{"compound": "fcc Pt(100)/defect chalcopyrite ZnAl2Te4(100)", "method": "r²SCAN+rVV10 with HSE06 band edges", "remark": "this method failed a lab check: a barrier's change between two metals on one substrate", "n-type Schottky barrier height [eV]": 1.56, "p-type Schottky barrier height [eV]": 0.640}
{"compound": "monoclinic MoO2(010)/rhombohedral Al2O3(0001)", "method": "r²SCAN+rVV10 with HSE06 band edges", "remark": "this method failed a lab check: a barrier's change between two metals on one substrate", "n-type Schottky barrier height [eV]": 6.60, "p-type Schottky barrier height [eV]": 1.59}